{"formula": "Co4 Mo1 Ti5", "sg": "P4/mmm", "case": "+2.25% biaxial strain in the (001) plane, other dimensions held", "xc": "DFT (PBEsol)", "density of states within about 0.2 eV of the Fermi level [states/eV per atom]": 1.043, "energy relative to the unstrained cell [meV/atom]": 16.18, "mean in-plane stress, positive in tension [GPa]": 9.044}
{"formula": "ordered LuIn0.5Ga0.5", "sg": "P4/mmm", "xc": "HSE06 hybrid DFT", "remark": "doubtful", "density of states within about 0.2 eV of the Fermi level [states/eV per atom]": 0.405, "mean Fermi velocity [10⁵ m/s]": 5.862}
{"formula": "Ca1 Cu1 Te2", "sg": "P4/mmm", "case": "on the lattice of CaAgTe2", "xc": "r2SCAN meta-GGA", "density of states within about 0.2 eV of the Fermi level [states/eV per atom]": 0.613, "mean Fermi velocity [10⁵ m/s]": 4.283}
{"formula": "C6 Sr1", "sg": "Pm-3m", "xc": "optB88-vdW", "remark": "doubtful", "density of states within about 0.2 eV of the Fermi level [states/eV per atom]": 0.350}
{"formula": "In5 Ta4 Zn1", "sg": "P4/mmm", "xc": "rev-vdW-DF2", "density of states within about 0.2 eV of the Fermi level [states/eV per atom]": 0.566}
{"formula": "Au1 Cu1 Ni1 Sn2", "sg": "P3m1", "xc": "DFT-LDA", "density of states within about 0.2 eV of the Fermi level [states/eV per atom]": 0.338}
{"formula": "NiAs-type scandium monotelluride", "case": "-1.5% biaxial strain in the (10-10) plane", "xc": "LAK", "density of states within about 0.2 eV of the Fermi level [states/eV per atom]": 0.794, "energy relative to the unstrained cell [meV/atom]": 4.751, "mean in-plane stress, positive in tension [GPa]": -1.594}
{"formula": "C4 Hf5 Se1", "sg": "R-3m", "xc": "HISS", "density of states within about 0.2 eV of the Fermi level [states/eV per atom]": 0.358}
{"formula": "Nb5Te4", "sg": "I4/m", "case": "+3% uniaxial strain along [001]", "xc": "DFT (PBEsol)", "density of states within about 0.2 eV of the Fermi level [states/eV per atom]": 0.625, "uniaxial stress, positive in tension [GPa]": 2.888}
{"formula": "CeCo2Al3", "sg": "P6/mmm", "xc": "LDA+SOC", "density of states within about 0.2 eV of the Fermi level [states/eV per atom]": 1.506, "largest spin moment on one atom [μB]": 0.025}
{"formula": "Co5 Mo2 Pt1", "sg": "Amm2", "xc": "revTPSS", "density of states within about 0.2 eV of the Fermi level [states/eV per atom]": 0.786, "spin polarisation near the Fermi level [%]": 5.37, "largest spin moment on one atom [μB]": 0.765}
{"formula": "Co4 P1 Si3 Y2", "sg": "P4mm", "case": "no spin", "xc": "DFT (PBEsol)", "density of states within about 0.2 eV of the Fermi level [states/eV per atom]": 0.671, "energy relative to the ferromagnetic start [meV per Co atom]": 1.68}
{"formula": "Ni1 Sn3 Sr1", "sg": "I4mm", "xc": "SCAN+rVV10", "density of states within about 0.2 eV of the Fermi level [states/eV per atom]": 0.337}
{"formula": "Mn3B4", "sg": "Immm", "case": "-0.8% biaxial strain in the (100) plane", "xc": "r2SCAN-L", "density of states within about 0.2 eV of the Fermi level [states/eV per atom]": 0.478, "spin polarisation near the Fermi level [%]": 12.21, "largest spin moment on one atom [μB]": 2.030, "experimental value": "unstrained Mn3B4 (orthorhombic, Immm): ordered moment = 2.92 μB (for Mn, 4.2 K, Mn I site)"}
{"formula": "Ge2 In1 La6", "sg": "P-62m", "xc": "DFT-LDA", "density of states within about 0.2 eV of the Fermi level [states/eV per atom]": 1.155}
{"formula": "Ba2ScBiN6", "sg": "P4/mmm", "case": "+2.4% uniaxial strain along [110]", "xc": "r2SCAN+SOC", "density of states within about 0.2 eV of the Fermi level [states/eV per atom]": 1.061, "energy relative to the unstrained cell [meV/atom]": 1.468, "uniaxial stress, positive in tension [GPa]": 1.309}